| compound | space group | system | functional | result |
|---|---|---|---|---|
| In₂GaSe₂S | - | isolated sheet, -0.75% uniaxial strain along a shortest lattice vector | HSE06@PBE | calculated band gap 2.44 eV |
| ZrSi₄C₅ | R3m, no. 160 | - | PBE | hole effective mass (harmonic mean over directions) 0.320 m_0 |